First-principles data

Crystal, Space group, Functional, Bulk modulus K [GPa]
tetragonal NiIr intermetallic, I41/amd, r2SCAN, 295
tetragonal Mg2Pd3Ag intermetallic, P4/mmm, r2SCAN, 115
orthorhombic tantalum aluminum carbide (Ta3AlC), Cmcm, r2SCAN, 220
tetragonal scandium titanium bismuth antimonide (Sc2Ti2BiSb), I4mm, r2SCAN, 79
hexagonal Sc2NS, P63/mmc, r2SCAN, 149
Hf2PdN, Cmcm, r2SCAN, 200
tetragonal Ti3Mn2Au intermetallic, P4/mmm, r2SCAN, 87
cubic ScPdPtIn intermetallic, F-43m, r2SCAN, 146
triclinic C7H8BrCuNO, P-1, r²SCAN+rVV10, 14
ScRu2, P63/mmc, r2SCAN, 205
LiNbCoAl, F-43m, r2SCAN, 155
orthorhombic Ag3TaTe2Se2, Cmm2, r²SCAN+rVV10, 24
cubic perovskite BaGeO3, Pm-3m, r2SCAN, 170
RbNa2BO3, Pmmn, r2SCAN, 54
tetragonal Ta5FeRu4 intermetallic, P4/mmm, r2SCAN, 250
monoclinic NiCu5Zn intermetallic, Cm, r2SCAN, 164
tetragonal magnesium nickel vanadium oxide (Mg30NiVO32), P4/mmm, r²SCAN+U, 169
manganotapiolite (MnTa2O6), -, r²SCAN+U, 196
Ba2RhAuN, P4/mmm, r²SCAN+rVV10, 69
monoclinic Ti4Ta4Mo3 intermetallic, C2/m, r2SCAN, 180
tetragonal SrCa12 intermetallic, I4/mmm, r2SCAN, 16
triclinic C12H12BN8Tl, P-1, r²SCAN+rVV10, 14
triclinic C32H30CoN2O10, P-1, r²SCAN+rVV10, 18
hexagonal calcium nickel silver boride (CaNi3AgB), P6/mmm, r2SCAN, 126
triclinic Zr2ON2, P1, r2SCAN, 213
tetragonal SrCd2Ga2 intermetallic, I4/mmm, r2SCAN, 53
hexagonal ytterbium ruthenium boride (YbRu3B2), P6/mmm, r2SCAN, 229
rhombohedral ScMgPd4In2 intermetallic, R-3m, r2SCAN, 126
tetragonal ScCrPd4Ga2 intermetallic, P4/mmm, r2SCAN, 147
Rh2IrCu, P4/mmm, r2SCAN, 259
V2Pd13, P-1, r2SCAN, 182
LiBi3O4Br2, Amm2, r2SCAN, 48